{"formula": "amorphous InGaZnO4 of low density (5.24 g/cm³)", "case": "O atom (bonded to 2 In and 2 Zn; 3.53 Å from the defect) at interstitial H (charge +1; as a hydroxyl; nearest metals Zn at 2.6 Å, Zn at 2.6 Å, In at 2.8 Å, In at 2.9 Å and Ga at 3.2 Å)", "xc": "LAK on r2SCAN geometries", "remark": "such values missed their lab check; a learned potential made the glass", "¹⁷O QCC (C_Q) [MHz]": 2.84}